DFT results

Calculations on RbFeCl4 (P4/mmm) with DFT-PBEsol yield a ΔE_f of -1.1 eV atom⁻¹.
With DFT-PBEsol, we obtain for a sheet of VCrCl6 (remark: doubtful: the cells may differ in a second way, such as a distortion that only some of them made, so their differences needn't come from the stated change) an average nearest-neighbor distance of 2.329 Å, a thickness between the outermost atoms of 2.665 Å, a minimum first-shell coordination distance d_min of Cl of 2.326 Å and a maximum first-shell bond length around chlorine of 2.350 Å.
Calculations on a sheet of MoS2 (+1.5% uniaxial strain in its plane, at right angles to a shortest lattice vector) with WC yield a VBM depth below vacuum of 6.0 eV.
With vdW-DF-C09, we obtain for Ta2W2CN (P2/m) (+1.5% uniaxial strain along [100]) an average DOS within approximately ±0.2 eV of the Fermi level of 0.453 states/eV per atom.